Simulation summary

Formula	Case	Functional	Remark	Result
wurtzite-structure Al0.83Sc0.17N with 12.5% anion-site occupancy by oxygen and 4.17% charge-compensating metal-site vacancies	relaxed lattice parameters and positions (zero stress), one Al38Sc8N42O6 SQS, no configurational averaging	r²SCAN	the same calculation in r2SCAN+rVV10 missed its lab check	optical permittivity perpendicular to c 4.34; optical permittivity along c 4.56
gas-phase reaction HfCl4 + H2S → HfCl3(SH) + HCl	-	CCSD(T)//PBE0-D3(BJ)	not checked against measurements	reaction enthalpy at 298 K 66.1 kJ/mol